First-principles data

NbAsP, (100) thin film, around 8 Å in thickness, indices relative to the ordered structure's axes, outermost As exchanged for Ge
functional: r2SCAN meta-GGA
E_vac − E_F: 3.9 eV